At the r2SCAN+rVV10 with HSE06 band edges level, Fm-3m Pt(111) on P63mc PbI2(0001) [4H polytype] (remark: this method failed a lab check: a barrier's change between two metals on one substrate) shows an n-type Schottky barrier height of 0.27 eV.

According to r2SCAN with HSE06 band edges, a W(Sb) center in monoclinic Zn2Li3SbO6 in No. 12 (in the growth that favours it most) has an E_form (E_F at midgap) of 0.67 eV.

According to r²SCAN, monoclinic RbCl2F8 in No. 12 has a formation energy from the elements of -1.1 eV/atom.

According to G0W0@HSE06, chalcopyrite InAgS2 (on the r2SCAN structure) has a calculated minimum direct band gap of 1.98 eV. When it is measured, the band gap is 1.9 eV (chalcopyrite, 298 K, low-temperature form).

According to r²SCAN, monoclinic Pd4NiCo in No. 12 has an electric field gradient V_zz at Co of -4.38 ×10²¹ V/m², a Co-site field-gradient asymmetry parameter of 0.52, an abs(C_Q) for Co of 44.4 MHz, a position of the highest-frequency peak in the cobalt NQR spectrum of 9.25 MHz, an electric field gradient V_zz at Ni of 1.45 ×10²¹ V/m² and a Ni-site field-gradient asymmetry parameter of 0.72.

According to r2SCAN + SOC, trigonal GeAs4Te7 in No. 164 (remark: The undoped crystal's own electrons and holes change the coefficient by 10 μV/K or more up to 10¹⁸ per cm³ at 300 K, up to 10¹⁹ at 600 K and up to 10²⁰ at 900 K, and the second set's often at heavier doping and lower temperature too. Those values, of which some even have their sign reversed, hang on the gap, and on giving electrons and holes the same relaxation time. r2SCAN usually makes a gap too narrow) has an intrinsic Seebeck coefficient at 600 K with DOS scattering of -65 μV K⁻¹ and an intrinsic Seebeck coefficient at 900 K with DOS scattering of -38 μV K⁻¹.

At the r²SCAN level, monoclinic BaPdP2O8 in No. 12 (at 300 K) shows a median lifetime of phonons carrying heat along the worst-conducting direction of 3.6 ps.

According to r2SCAN + SOC, tetragonal AgMnLa2As2O2 in No. 115 has a Mn orbital moment for magnetization along the c axis of 0.013 Bohr magnetons, an As orbital moment for magnetization along the c axis of 0.007 Bohr magnetons, a m_L(Mn) with spins along the a direction of 0.017 Bohr magnetons and a m_L(As) with spins along the a direction of 0.013 Bohr magnetons.

According to HSE06 + SOC, CuAu-ordered InCuSe2 has an intrinsic Seebeck coefficient at 600 K with DOS scattering of -516 μV K⁻¹ and an intrinsic Seebeck coefficient at 900 K with DOS scattering of -334 μV K⁻¹.

According to r2SCAN with HSE06 band edges, a Mn(Sc) center in B-type Sc2O3 (site 4i at 0.47 0 0.18, in the growth that favours it most) (remark: further charges may be stable) has an E_form (E_F at midgap) of 0.49 eV.

At the r²SCAN level, hexagonal Rh3Mg2La3 in No. 193 shows an electric field gradient V_zz at La of 6.16 ×10²¹ V/m², a La-site field-gradient asymmetry parameter of 0.27, an abs(C_Q) for La of 30.7 MHz, a position of the highest-frequency peak in the lanthanum NQR spectrum of 6.53 MHz, an electric field gradient V_zz at Mg of 0.15 ×10²¹ V/m² and a Mg-site field-gradient asymmetry parameter of 0.00.

According to r²SCAN, Ba2PtAg2 in C2/m has an electric field gradient V_zz at Pt of 20.4 ×10²¹ V/m² and a Pt-site field-gradient asymmetry parameter of 0.44.

According to r2SCAN + SOC, rhombohedral NiCoFe6 in No. 166 has a magnetic anisotropy constant K of -0.047 MJ/m³ and a magnetic anisotropy energy (MAE) of -0.0034 meV per magnetic atom.

At the r2SCAN + SOC level, rhombohedral Al3CrTa2 in No. 166 shows an orbital contribution to the Ta magnetic moment with spins oriented along [1 −1 0.15] of 0.003 Bohr magnetons, an orbital contribution to the Cr magnetic moment with spins oriented along [1 −1 0.15] of -0.012 Bohr magnetons, a μ_orb of Ta (spins ∥ [110]) of 0.009 Bohr magnetons and a μ_orb of Cr (spins ∥ [110]) of -0.020 Bohr magnetons.

At the r2SCAN+rVV10 with HSE06 band edges level, V2AlC(0001)/PbS(100) (remark: this method failed a lab check: a barrier's change between two metals on one substrate) shows an n-type Schottky barrier height of 0.15 eV.

According to G0W0@PBE, orthorhombic Cu2CsI3 in No. 63 (on the r2SCAN+rVV10 structure) has a calculated band-gap energy of 3.6 eV.

According to r2SCAN+rVV10, orthorhombic Np2OF8 in No. 71 has a mean Bader basin volume V_Bader of Np of 15.0 Å³, a mean Bader basin volume V_Bader of O of 15.7 Å³ and a mean Bader basin volume V_Bader of F of 15.3 Å³.

At the DD-RSH-CAM level, a Te(Sb) center in monoclinic YSbS3 in No. 11 (remark: further charges may be stable) shows a charge-state transition level (1+/1-) referenced to the VBM of 0.78 eV and a charge-state transition level (1+/1-) under the CBM of 0.68 eV.

At the r2SCAN + SOC level, tetragonal GaCo5Mn4 in No. 123 shows a magnetic anisotropy constant K of -0.92 MJ/m³ and a magnetic anisotropy energy (MAE) of -0.074 meV per magnetic atom.

According to r2SCAN+U, trigonal IrCoAgO6 in No. 163 has an electric field gradient V_zz at Ir of -2.24 ×10²¹ V/m², an Ir-site field-gradient asymmetry parameter of 0.62, an abs(C_Q) for Ir of 44.2 MHz and a position of the highest-frequency peak in the iridium NQR spectrum of 23.5 MHz.

At the r2SCAN+rVV10 level, a film of Sr3P2O8(01-12) on La3TaO7(001) shows a work of separation of 1.36 J/m² and an interface dipole (ID) of 0.24 eV.

At the r²SCAN level, tetragonal Hg2Rh in No. 123 shows an electric field gradient V_zz at Hg of 40.6 ×10²¹ V/m², a Hg-site field-gradient asymmetry parameter of 0.83, an abs(C_Q) for Hg of 380 MHz and a position of the highest-frequency peak in the mercury NQR spectrum of 211 MHz.

According to r2SCAN + SOC, orthorhombic CrTaB3 in No. 63 has an orbital contribution to the Cr magnetic moment with spins oriented along [0 −0.31 1] of 0.011 Bohr magnetons and a m_L(Cr) with spins along the a direction of 0.017 Bohr magnetons.

At the r2SCAN + SOC level, tetragonal MnNi2Ge in No. 123 shows a m_L(Mn) with spins along the a direction of 0.015 Bohr magnetons and a Mn orbital moment for magnetization along the c axis of 0.018 Bohr magnetons.

At the r2SCAN+rVV10 level, pilsenite (Bi4Te3) in No. 166 (at 300 K) shows a Γ_4ph as a percentage of Γ_total for heat-carrying phonons of 14.

According to r2SCAN with HSE06 band edges, a Mg(In) center in monoclinic W2InCuO8 in No. 15 has a charge-state transition level (0/1-) under the CBM of 1.59 eV.

At the HSE06 with a spin-orbit shift level, MoSe2 on GeBi2Te4 shows a calculated energy gap of GeBi2Te4 of 0.532 eV and a calculated energy gap of MoSe2 of 1.795 eV.

According to r2SCAN with HSE06 band edges, a Cl(O) center in trigonal ordered Mg0.125Cd0.875O in No. 156 (site 1b at 1/3 2/3 0.89, in the growth that favours it most) (remark: further charges may be stable; Its formation energy is below zero at every Fermi level, so either the crystal takes up this defect in bulk, or a competing phase that would limit it isn't listed) has a defect formation energy of the 0 charge state for E_F at the valence band edge of -0.39 eV.

At the r2SCAN + SOC level, orthorhombic AuPd2V in No. 47 shows a μ_orb of V (spins ∥ b) of -0.015 Bohr magnetons, a μ_orb of Au (spins ∥ b) of 0.017 Bohr magnetons and a V orbital moment for magnetization along the c axis of 0.010 Bohr magnetons.

According to r²SCAN, the 197Au Mössbauer parameters of hexagonal AlAuY in No. 187 has an Au quadrupole splitting of 4.64 mm/s, an electric field gradient V_zz at Au of 43.8 ×10²¹ V/m² and an Au-site field-gradient asymmetry parameter of 0.00.

According to r2SCAN with HSE06 band edges, a U(i) center in orthorhombic UO2Cl2 in No. 62 (in equilibrium with the phases into which the crystal would decompose) (remark: further charges may be stable) has an E_form (E_F at midgap) of 2.21 eV.

At the r²SCAN level, the 189Os Mössbauer parameters of tetragonal GaOsSc2 in No. 123 shows a signed quadrupole coupling constant (QCC) of Os of 13.01 mm/s, an electric field gradient V_zz at Os of 18.3 ×10²¹ V/m² and an Os-site field-gradient asymmetry parameter of 0.00.